DFT results

* rock-salt PbSe, K_i: DD-RSH-CAM (remark: the guest may have taken a host atom's site) shortest K–Se bond length, q = +1 3.05 Å